Simulation summary

With GGA-PBE, we obtain for Hf₃ZrN₄(112̄0) (space group R3̄m, no. 166) (d_slab = 6.4 Å) a calculated band gap of 0.0 eV.